{"compound": "SnSi5C6", "space_group": "P3m1, no. 156", "system": "neutral interstitial Si, supercell of 48 atoms", "method": "r²SCAN", "total spin moment per cell [Bohr magnetons]": 1.996, "maximum local spin moment [Bohr magnetons]": 0.475}
{"compound": "ordered Ge0.4Si0.6O2", "space_group": "C2, no. 5", "system": "substitutional In on the Ge site, 1 of 4 replaced", "method": "GGA-PBEsol", "total spin moment per cell [Bohr magnetons]": 1, "maximum local spin moment [Bohr magnetons]": 0.122}
{"compound": "Zr2TiSe6", "system": "neutral Zr vacancy in a sheet, supercell of 36 atoms", "method": "r²SCAN", "remark": "doubtful: the moment doesn't fit the electron count, so bands are partly filled on this k-mesh", "total spin moment per cell [Bohr magnetons]": 1.635, "maximum local spin moment [Bohr magnetons]": 0.175}
{"compound": "β-BiI", "space_group": "C2/m", "system": "Pb substituting for Bi (5-fold site), 1 in 12", "method": "PBE+D3(BJ)", "remark": "doubtful", "total spin moment per cell [Bohr magnetons]": 0.498, "maximum local spin moment [Bohr magnetons]": 0.112}
{"compound": "stannite copper cobalt tin sulfide", "system": "neutral Co-on-Cu antisite, supercell of 32 atoms", "method": "LDA", "remark": "doubtful", "total spin moment per cell [Bohr magnetons]": 0.222, "maximum local spin moment [Bohr magnetons]": 1.550}
{"compound": "CaF2", "space_group": "Pnma", "system": "neutral F vacancy (3-fold site), 24-atom cell", "method": "GGA-PBEsol", "total spin moment per cell [Bohr magnetons]": 1, "maximum local spin moment [Bohr magnetons]": 0.035}
{"compound": "ordered Ga0.5Al0.5P0.5As0.5", "space_group": "R3m, no. 160", "system": "neutral As vacancy, supercell of 28 atoms", "method": "r²SCAN", "total spin moment per cell [Bohr magnetons]": 0.997, "maximum local spin moment [Bohr magnetons]": 0.225}
{"compound": "InTe (indium monotelluride)", "system": "substitutional Cd on the In site in a sheet, 1 of 18 replaced", "method": "HSEsol", "remark": "doubtful", "total spin moment per cell [Bohr magnetons]": 1}
{"compound": "ordered In0.5Al0.5P", "space_group": "P-4m2, no. 115", "system": "neutral P vacancy, supercell of 32 atoms", "method": "RPBE", "remark": "doubtful", "total spin moment per cell [Bohr magnetons]": 1}
{"compound": "YLuSi2O7", "space_group": "C2, no. 5", "system": "substitutional N on the O site (site 3 of 4), 4.76% N substitution", "method": "revPBE", "total spin moment per cell [Bohr magnetons]": 1, "maximum local spin moment [Bohr magnetons]": 0.657}
{"compound": "GeAsSe", "system": "substitutional Ga on the Ge site (site 1 of 2) in a sheet, 25% Ga substitution", "method": "GGA-PBE", "remark": "doubtful: the moment doesn't fit the electron count, so bands are partly filled on this k-mesh", "total spin moment per cell [Bohr magnetons]": 0.521, "maximum local spin moment [Bohr magnetons]": 0.050}
{"compound": "scheelite-type hafnium germanate", "system": "substitutional Al on the Ge site, 12.5% Al substitution", "method": "GGA-PBE", "total spin moment per cell [Bohr magnetons]": 0.999, "maximum local spin moment [Bohr magnetons]": 0.092}
{"compound": "ordered Mg0.5Zn0.5O", "space_group": "P3m1, no. 156", "system": "substitutional Ag on the Zn site, 1-in-9 doping, with +3% equibiaxial strain parallel to (0001)", "method": "GGA-PBEsol", "total spin moment per cell [Bohr magnetons]": 0.999, "maximum local spin moment [Bohr magnetons]": 0.358}
{"compound": "Cu2SO4 (copper(I) sulfate)", "space_group": "Fddd, no. 70", "system": "neutral S-on-Cu antisite, supercell of 28 atoms", "method": "LDA", "total spin moment per cell [Bohr magnetons]": 1, "maximum local spin moment [Bohr magnetons]": 0.327}
{"compound": "Cd3ZnSe2Te2", "space_group": "P3m1", "system": "Ga substituting for Zn, 1 in 4", "method": "r²SCAN", "remark": "doubtful: the moment doesn't fit the electron count, so bands are partly filled on this k-mesh", "total spin moment per cell [Bohr magnetons]": 0.556, "maximum local spin moment [Bohr magnetons]": 0.124}
{"compound": "SrMnSbF", "space_group": "P4/nmm, no. 129", "system": "substitutional Al on the Mn site, 1 of 8 replaced", "method": "PBE+U", "remark": "doubtful: the moment doesn't fit the electron count, so bands are partly filled on this k-mesh", "total spin moment per cell [Bohr magnetons]": 4.222, "maximum local spin moment [Bohr magnetons]": 4.567}
{"compound": "Ga3Te2Se", "system": "Sb substituting for Te (site 4 of 4) in a sheet, 1 in 12", "method": "HSE", "remark": "doubtful", "total spin moment per cell [Bohr magnetons]": 1}
{"compound": "HfSSe", "space_group": "P-3m1", "system": "P substituting for S, 12.5% P", "method": "r²SCAN+rVV10", "remark": "doubtful", "total spin moment per cell [Bohr magnetons]": 0.003, "maximum local spin moment [Bohr magnetons]": 0.001}
{"compound": "YOCl", "space_group": "P4/nmm", "system": "S substituting for Cl, under -1.5% of biaxial strain in the (001) plane, 1 in 8", "method": "GGA-PBEsol", "total spin moment per cell [Bohr magnetons]": 1, "maximum local spin moment [Bohr magnetons]": 0.417}
{"compound": "SnSiO4", "space_group": "Cmmm", "system": "Bi substituting for Sn, 1 in 8", "method": "r²SCAN", "remark": "doubtful", "total spin moment per cell [Bohr magnetons]": 0.999}
{"compound": "ordered W0.5Mo0.5S0.25Se1.75", "space_group": "Cm, no. 8", "system": "substitutional vanadium on the Mo site (site 2 of 2), 12.5% V substitution", "method": "LDA", "remark": "doubtful", "total spin moment per cell [Bohr magnetons]": 0.001, "maximum local spin moment [Bohr magnetons]": 0.000}
{"compound": "α-cristobalite SiO2", "space_group": "P41212", "system": "B substituting for Si, 1 in 8", "method": "PBE+D3", "total spin moment per cell [Bohr magnetons]": 1, "maximum local spin moment [Bohr magnetons]": 0.253}
{"compound": "willemite-II silicon nitride", "space_group": "I-43d, no. 220", "system": "substitutional In on the Si site, 16.7% In substitution", "method": "GGA-PBE", "total spin moment per cell [Bohr magnetons]": 1, "maximum local spin moment [Bohr magnetons]": 0.193}
{"compound": "InGaS3", "space_group": "R3c, no. 161", "system": "substitutional Pb on the Ga site, 1 of 8 replaced", "method": "HSE", "total spin moment per cell [Bohr magnetons]": 1, "maximum local spin moment [Bohr magnetons]": 0.093}
{"compound": "CdNiTi2O6", "space_group": "R3, no. 146", "system": "substitutional Ag on the Cd site, 1 of 4 replaced", "method": "GGA-PBE", "total spin moment per cell [Bohr magnetons]": 9, "maximum local spin moment [Bohr magnetons]": 1.594}
{"compound": "ordered CdSe0.5Te0.5", "space_group": "P-4m2, no. 115", "system": "substitutional Sb on the Se site, 12.5% Sb substitution", "method": "rev-vdW-DF2", "remark": "doubtful", "total spin moment per cell [Bohr magnetons]": 0.245, "maximum local spin moment [Bohr magnetons]": 0.038}
{"compound": "WMoS2Se2", "space_group": "Pm", "system": "V substituting for Mo (site 2 of 2), 1 in 4", "method": "LDA", "remark": "doubtful", "total spin moment per cell [Bohr magnetons]": 0.149, "maximum local spin moment [Bohr magnetons]": 0.052}
{"compound": "InGa2Al3N6", "space_group": "Cm", "system": "neutral Al vacancy (site 1 of 3), 36-atom cell", "method": "LDA", "total spin moment per cell [Bohr magnetons]": 3, "maximum local spin moment [Bohr magnetons]": 0.709}
{"compound": "calcite-type gallium borate", "system": "substitutional Zn on the B site, 1 of 8 replaced", "method": "r²SCAN", "total spin moment per cell [Bohr magnetons]": 1, "maximum local spin moment [Bohr magnetons]": 0.190}
{"compound": "ordered PbHf0.5Ti0.5O3", "space_group": "I4mm, no. 107", "system": "substitutional Bi on the Pb site, 12.5% Bi substitution", "method": "LDA+U", "total spin moment per cell [Bohr magnetons]": 0.926, "maximum local spin moment [Bohr magnetons]": 0.390}
{"compound": "InGa4AlP6", "space_group": "P1, no. 1", "system": "neutral Ga vacancy (site 3 of 4), supercell of 24 atoms", "method": "PW91", "remark": "doubtful", "total spin moment per cell [Bohr magnetons]": 0.214, "maximum local spin moment [Bohr magnetons]": 0.032}
{"compound": "zinc-blende SnC", "space_group": "F-43m", "system": "Bi substituting for Sn, 1 in 16", "method": "PBE+D3(BJ)", "total spin moment per cell [Bohr magnetons]": 0.914, "maximum local spin moment [Bohr magnetons]": 0.088}